PBEsol predicts that HfNbSiN (R3m) has a volumetric mass density of 9.163 g/cc, an average nearest-neighbor distance of 2.311 Å, a lattice constant a of 3.230 Å, a length of lattice vector c of 18.87 Å and a mean bond length between the Si site and its 6 nearest neighbours of 2.727 Å.